Simulation summary

c-In2O3, Sc_In center, C2-symmetric In site, charge +2, no free-carrier scattering, 1e20 defects/cm³ by HSE06 (partly with r2SCAN force constants) + T-matrix and Boltzmann transport (remark: the same calculation in r2SCAN missed its lab check on dopants that give free carriers; the defect's scattering is probably a little low) => phononic thermal conductivity kph at 200 K 18.3 W/m·K, phononic thermal conductivity kph at 400 K 8.50 W/m·K, phononic thermal conductivity kph at 600 K 5.85 W/m·K
β-Ga2O3 in C2/m, Au on Ga's site, octahedral Ga site, neutral, 1e20 defects/cm³, averaged over directions by HSE06 (partly with r2SCAN force constants) + T-matrix and Boltzmann transport (remark: the same calculation in r2SCAN missed its lab check) => phononic thermal conductivity kph at 200 K 20.1 W/m·K, phononic thermal conductivity kph at 400 K 10.1 W/m·K, phononic thermal conductivity kph at 600 K 6.86 W/m·K